## romarchite (stannous oxide), +0.5% biaxial strain in the (001) plane
PBE+D3(BJ) results
E(ε) − E(0): 0.350 meV/atom
mean in-plane stress (negative in compression): 0.816 GPa

## matlockite (PbFCl), -0.75% biaxial strain in the (001) plane
DFT (PBEsol) results
E(ε) − E(0): 0.657 meV/atom
mean in-plane stress (negative in compression): -0.603 GPa